hexagonal TaSi2 (space group P6222, hexagonal), vacancy-mediated Ni diffusion, Si-site species + V_Si pair, chemical-potential range cut off by elemental precipitation or spontaneous vacancies, stability against other compounds not imposed by r2SCAN meta-GGA (remark: this method missed its lab check; diffusion in real samples may be far faster) -> activation energy for diffusion including vacancy formation in the tantalum-rich limit 2.46 eV, activation energy for diffusion including vacancy formation in the silicon-rich limit 3.15 eV
Ni_6/h-BN monolayer, most stable three-dimensional or standing geometry by r2SCAN+rVV10 -> shortest intracluster Ni–Ni distance 2.30 Å, shortest distance to a surface N atom 2.03 Å, Bader net charge on the supported cluster (positive = electron-deficient) 0.20 e, Hirshfeld net spin population N↑ − N↓ of the cluster 6.2 μ_B, binding energy of the cluster to the surface, relative to the free cluster in the same frozen geometry (positive if bound) 1.38 eV
an isolated pair of neutral Mn and Cd atoms, lowest electronic state found, head-on collision, by centre-of-mass energy by scalar-relativistic Hartree-Fock (remark: not checked against measurements) -> distance of closest approach at 1 eV 2.564 Å, distance of closest approach at 3 eV 2.143 Å, distance of closest approach at 10 eV 1.740 Å, distance of closest approach at 30 eV 1.425 Å, distance of closest approach at 100 eV 1.104 Å, distance of closest approach at 300 eV 0.834 Å
thermal ALD of NiSi2 on Si-terminated NiSi2(111) from NiCp(NO), then SiH3Cl, doses: 10 Pa for 2 s then 100 Pa for 10 s, with 5 s purges by a mean-field microkinetic model on rev-vdW-DF2 (worse than guessing on published processes) (remark: this model missed its lab check; growth from the precursor alone may be false; the model has no sink for the precursor's carbon, so any that stays limits growth; some by-products' volatility is assumed; saturation is unsure, as dense layers rebuild the surface; no growth of NiSi2, with solid SiO2 favoured; that may be false, as this functional puts deposition too far uphill) -> net growth per cycle of nickel at a deposition temperature of 300 °C 0.00 atoms/nm², net growth per cycle of silicon at a deposition temperature of 300 °C 0.00 atoms/nm², net growth per cycle of nickel at a deposition temperature of 400 °C 0.00 atoms/nm², net growth per cycle of silicon at a deposition temperature of 400 °C 0.00 atoms/nm²
gaseous HfBr2, name: hafnium dibromide by ωB97M-V//ωB97X-D3(BJ) (remark: spin-contaminated) -> Hf(6s) character of the hole left by vertical ionisation 54 %, Hf(5d) character of the hole left by vertical ionisation 42 %, fraction of the vertically ionized orbital outside the occupied free-atom shells 5 %, r_rms (ionized orbital, vertical ionization) 1.7 Å
pair of bare Cu(111) and, as its reference, amorphous Al2O3 with 7.2 OH/nm², initial uptake of trimethylaluminium after the inhibitor acetic acid (100 Pa; a full layer wherever it stays), 10 Pa precursor partial pressure by transition-state theory on r2SCAN+rVV10 (no better than guessing on published processes) (remark: this method missed its lab check on sticking probabilities; first steps on ideal surfaces, not a film's selectivity; one patch of a glass that a learned potential made; the slab has a lower form; this approach missed its lab check on selectivity; uptake on Al2O3 is rough; uptake on Cu(111) is rough) -> log10 of the ratio of the uptake rate on Cu(111) to that on Al2O3 at 250 °C 2.4, log10 of the ratio of the uptake rate on Cu(111) to that on Al2O3 at 350 °C 1.9
clean α-Al2O3(0001) surface, ordered monolayer of the thiol C2H6S (R-SH → RS* + H*, R = ethyl, H* on a surface anion), 2.56 molecules per square nanometre, with 1 in the computational cell by rev-vdW-DF2 (remark: not checked against measurements) -> monolayer formation energy per molecule from the uncoated substrate and the vapor (negative values favorable) -1.57 eV, reaction energy per unit area relative to the uncoated surface and gas-phase molecules (negative = favorable) -4.0 eV/nm²
Ru(acac)(CO) adsorbed on the Ru(10-15) surface, acac: acetylacetonate by RPBE//rev-vdW-DF2 (remark: the same calculation in rev-vdW-DF2 missed its lab check) -> formation energy relative to Ru(s), CH4(g), H2O(g) and H2(g) 6.88 eV